Computed values

According to rVV10, triclinic C₃₆H₃₂O₄ (P1̄, triclinic) has a longest distance from H to its first shell of neighbours of 1.100 Å. At the rVV10 level, C34H26 (P-1) shows a longest distance from H to its first shell of neighbours of 1.094 Å. At the HSE06+D3 level, monoclinic C₂H₁₂B₂N₂ (P2₁/c, monoclinic) (under 2 GPa) shows a longest distance from H to its first shell of neighbours of 1.222 Å. At the r²SCAN+D3(BJ) level, monoclinic C₃H₅N₃O₄ (Cc, monoclinic) (under 6 GPa) shows a longest distance from H to its first shell of neighbours of 1.070 Å and a change in volume of -16.64 %. At the rVV10 level, C20H17N3O3 (P1) (at 1.5 GPa) shows a longest distance from H to its first shell of neighbours of 1.101 Å and a change in volume of -8.116 %. At the HSE06+D3 level, triclinic C₆H₁₆O₁₄ (P1̄, triclinic) (under 4 GPa) shows a longest distance from H to its first shell of neighbours of 1.012 Å and a change in volume of -8.924 %. According to HSE06+D3, C18H12N4 (P-1) (+3% biaxial strain in the (001) plane) has a longest distance from H to its first shell of neighbours of 1.094 Å. According to HSE06+D3, n-decane (C₁₀H₂₂) has a longest distance from H to its first shell of neighbours of 1.097 Å. According to r²SCAN+D3(BJ), triclinic C₉H₅N (P1̄, triclinic) has a longest distance from H to its first shell of neighbours of 1.085 Å. At the r²SCAN+D3(BJ) level, triclinic C₁₂H₁₀CuN₁₂ (P1̄, triclinic) shows a longest distance from H to its first shell of neighbours of 1.083 Å. At the HSE06+D3 level, monoclinic C₈H₈N₄O₂ (P2₁/c, monoclinic) (under 2 GPa) shows a longest distance from H to its first shell of neighbours of 1.092 Å and a change in volume of -9.099 %. According to HSE06+D3, C10H10O4S2 (P-1) (at 2 GPa) has a longest distance from H to its first shell of neighbours of 1.092 Å and a change in volume of -10.15 %. At the rVV10 level, triclinic C₂₀H₁₆Br₄FeS₈Se₈ (P1̄, triclinic) (uniaxial [010] strain of +1%) shows a longest distance from H to its first shell of neighbours of 1.100 Å. According to HSE06+D3, orthorhombic C₃H₃BrO₂ (Cmc2₁, orthorhombic) (under 2 GPa) has a longest distance from H to its first shell of neighbours of 1.098 Å and a change in volume of -11.18 %. According to r²SCAN+D3(BJ), triclinic C₆H₁₂AgN₂O₈ (P1̄, triclinic) has a longest distance from H to its first shell of neighbours of 1.093 Å. At the r²SCAN+D3(BJ) level, triclinic C₂₂H₄F₈O₂ (P1̄, triclinic) (under 6 GPa) shows a longest distance from H to its first shell of neighbours of 1.079 Å and a change in volume of -17.35 %. At the r²SCAN+D3(BJ) level, orthorhombic C₃H₃IO₂ (Cmce, orthorhombic) (under 1 GPa) shows a longest distance from H to its first shell of neighbours of 1.083 Å and a change in volume of -7.233 %. At the r²SCAN+D3(BJ) level, monoclinic C₁₂H₁₂O₄ (C2/m, monoclinic) (under 3 GPa) shows a longest distance from H to its first shell of neighbours of 1.086 Å and a change in volume of -12.15 %. According to rev-vdW-DF2, monoclinic H₂MnO₂ (C2/m, monoclinic) (under biaxial strain of -2% in the (001) plane) has a longest distance from H to its first shell of neighbours of 0.980 Å and a strain normal to the (001) plane of 1.535 %. According to HSE06+D3, orthorhombic CH₄N₂Se (P2₁2₁2, orthorhombic) (under 2 GPa) has a longest distance from H to its first shell of neighbours of 1.018 Å and a change in volume of -13.18 %. According to HSE06+D3, monoclinic C₆H₃Cl₃ (C2/c, monoclinic) (under 1 GPa) has a longest distance from H to its first shell of neighbours of 1.081 Å and a change in volume of -9.375 %. At the HSE06+D3 level, triclinic C₂H₈ClNOGe (P1̄, triclinic) (under 4.5 GPa) shows a longest distance from H to its first shell of neighbours of 1.502 Å and a change in volume of -23.69 %. According to r²SCAN+D3(BJ), orthorhombic C₂H₆Br₅SeTa (Cmc2₁, orthorhombic) (under biaxial strain of -0.8% in the (100) plane) has a longest distance from H to its first shell of neighbours of 1.088 Å and a strain normal to the (100) plane of 0.449 %. At the HSE06+D3 level, C14H12Cl6Si2 (P-1) (at 1 GPa) shows a longest distance from H to its first shell of neighbours of 1.096 Å and a change in volume of -7.953 %. According to HSE06+D3, C8H10 (P21/c) (at 4 GPa) has a longest distance from H to its first shell of neighbours of 1.090 Å and a change in volume of -19.06 %. At the r²SCAN+D3(BJ) level, orthorhombic C₄H₁₀NO₅Re (Pca2₁, orthorhombic) (under 1.5 GPa) shows a longest distance from H to its first shell of neighbours of 1.097 Å and a change in volume of -7.033 %. At the HSE06+D3 level, monoclinic C₇H₄Cl₂O (P2₁, monoclinic) (under biaxial strain of +1.5% in the (001) plane) shows a longest distance from H to its first shell of neighbours of 1.105 Å and a strain normal to the (001) plane of -1.364 %. At the r²SCAN+D3(BJ) level, triclinic C₁₀H₂₀MgO₁₂ (P1̄, triclinic) (under 0.5 GPa) shows a longest distance from H to its first shell of neighbours of 1.095 Å and a change in volume of -2.269 %. At the HSE06+D3 level, triclinic C₄H₂₀B₄Cl₂N₂O₆ (P1̄, triclinic) shows a longest distance from H to its first shell of neighbours of 1.088 Å. At the HSE06+D3 level, monoclinic benzene (C₆H₆) (P2₁/c, monoclinic) (under 1.5 GPa) shows a longest distance from H to its first shell of neighbours of 1.082 Å. At the r²SCAN+D3(BJ) level, C4H6I2N2Zn (Cmcm) (at 0.5 GPa) shows a longest distance from H to its first shell of neighbours of 1.091 Å and a change in volume of -4.884 %. At the HSE06+D3 level, C8H4N2S2 (P21/c) (at 4.5 GPa) shows a longest distance from H to its first shell of neighbours of 1.079 Å and a change in volume of -19.07 %.